DFT results

crystal & symmetry & system & functional & remark & result \\
\hline
AuSb2S2 & P-1 & Cd substituting for Au, 1 in 6 & HSE06 & doubtful: it includes the strain energy of another functional's geometry & substitution energy E$_{sub}$ 0.2 eV \\
monoclinic TaInBaO$_{5}$ & C2/c & - & DD-RSH-CAM & - & calculated largest energy gap near the Fermi level 5.615 eV; calculated E$_{LUMO}$ − E$_{HOMO}$ 5.615 eV \\